Calculated properties

crystal  system  method  remark  result
hydroxylated monoclinic HfO2 (-111) facet with 2.3 terminal OH and 2.3 μ-OH groups per nm²  surface Hf atom (bonded to 6 O, and to O of the adsorbate; 2.0 Å below the adsorbate-free surface's top heavy atom) beside the adsorbed product of the step O-HfI3* + H2O → O-HfI2(OH)* + HI (earlier: HfI4 binds at O-H and loses I as HI), adsorbed at a surface density of 0.76 × 10¹⁴ per cm²  PBEsol ΔSCF on r²SCAN+rVV10 geometries  its lab check passed, but had no case like this; its calibration, in a metal, may not carry over; the product may have lower forms; less sure for a transition metal in a compound  core-level Hf 4f7/2 binding energy (from the vacuum level of the adsorbate-free surface, calibrated to one measured line) 21.04 eV
bare AlN(10-10)  Hf atom (in C6H18HfN3; bonded to 3 N, and to 2 N of the surface) of the adsorbed product of the step Hf(NMe2)4 → Hf(NMe2)3* + NMe2*, coverage 1.08 per nm²  PBEsol ΔSCF on r²SCAN+rVV10 geometries  its lab check passed, but had no case like this; its calibration, in a metal, may not carry over; the product may have lower forms; less sure for a transition metal in a compound  core-level Hf 4f7/2 binding energy (from the vacuum level of the adsorbate-free surface, calibrated to one measured line) 20.78 eV
α-cristobalite SiO2(101) surface with 4.9 single silanol groups per nm²  Hf atom (in BCl3HHfO2; bonded to 2 O and 3 Cl, and to O of the surface) of the adsorbed product of the step B-O-H* + HfCl4 → B-O-HfCl3* + HCl (earlier: BCl3 binds at O-H and loses Cl as HCl, then H2O replaces the grafted group's Cl with OH, releasing HCl (twice)), adsorbed at a surface density of 0.61 × 10¹⁴ per cm²  HSE06 ΔSCF on r²SCAN+rVV10 geometries  its lab check passed, but had no case like this; its calibration, in a metal, may not carry over; the product may have lower forms; less sure for a transition metal in a compound  core-level Hf 4f7/2 binding energy (from the vacuum level of the adsorbate-free surface, calibrated to one measured line) 22.99 eV
clean Pt(111)  Hf atom (in Cl3Hf; bonded to 3 Cl, and to 3 Pt of the surface) of the adsorbed product of the step HfCl4 → HfCl3* + Cl*, adsorbed at a surface density of 0.94 × 10¹⁴ per cm²  RPBE ΔSCF on r²SCAN+rVV10 geometries  its lab check passed, but had no case like this; the program warned about the relaxation's electronic state; its calibration, in a metal, may not carry over; the product may have lower forms; less sure for a transition metal in a compound  core-level Hf 4f7/2 binding energy (from the Fermi level, calibrated to one measured line) 15.49 eV
β-Si3N4(0001) termination carrying 6.0 NH2 + 6.0 NH per nm²  Hf atom (in ClH7HfN3Si; bonded to 3 N, and to 4 N of the surface) of the adsorbed product of the step Hf-N-H* + SiH2Cl2 → Hf-N-SiH2Cl* + HCl (earlier: HfCl4 binds at N-H and loses Cl as HCl, then NH3 replaces the grafted group's Cl with NH2, releasing HCl (three times)), adsorbed at a surface density of 0.67 × 10¹⁴ per cm²  HSE06 ΔSCF on r²SCAN+rVV10 geometries  its lab check passed, but had no case like this; its calibration, in a metal, may not carry over; the product may have lower forms; less sure for a transition metal in a compound  core-level Hf 4f7/2 binding energy (from the vacuum level of the adsorbate-free surface, calibrated to one measured line) 19.29 eV
gaseous tetraethoxohafnium (Hf(OEt)4)  Hf atom (bonded to 4 O), isolated molecule  HSE06 ΔSCF on r²SCAN+rVV10 geometries  its lab check passed, but lacked some of these elements; its calibration, in a metal, may not carry over; less sure for a transition metal in a compound  core-level Hf 4f7/2 binding energy (from the vacuum level, calibrated to one measured line) 21.37 eV
clean Mo(110)  Hf atom (bonded to 4 O, and to Mo of the surface) of intact adsorbed Hf(OMe)4, adsorbed at a surface density of 0.89 × 10¹⁴ per cm²  PBEsol ΔSCF on r²SCAN+rVV10 geometries  its lab check passed, but had no case like this; its calibration, in a metal, may not carry over; less sure for a transition metal in a compound  core-level Hf 4f7/2 binding energy (from the Fermi level, calibrated to one measured line) 14.96 eV
bare CoSi2(111), ending in a Si-Co-Si trilayer  Hf atom (in Cl3Hf; bonded to 3 Cl, and to 4 Si and 3 Co of the surface) of reacted HfCl4 (split into Cl3Hf (on Co and Si) and Cl (on Co and Si)), coverage 0.91 per nm²  PBEsol ΔSCF on r²SCAN+rVV10 geometries  its lab check passed, but had no case like this; its calibration, in a metal, may not carry over; other products may be lower; less sure for a transition metal in a compound  core-level Hf 4f7/2 binding energy (from the Fermi level, calibrated to one measured line) 15.46 eV